Computed values

crystal & symmetry & case & theory & result \\
\hline
CaRh$_2$P$_2$ & I4/mmm & - & DFT-PBEsol & density of states within about 0.4 eV of the Fermi level 0.515 states/eV per atom \\
CrSnO$_2$ & R-3m & neutral Vac$_{\mathrm{O}}$, 28-atom host supercell & optB88-vdW+U & density of states within about 0.4 eV of the Fermi level 0.155 states/eV per atom; spin polarisation near the Fermi level 7.31 %; net spin moment of the cell 20.98 μB; largest spin moment on one atom 3.077 μB \\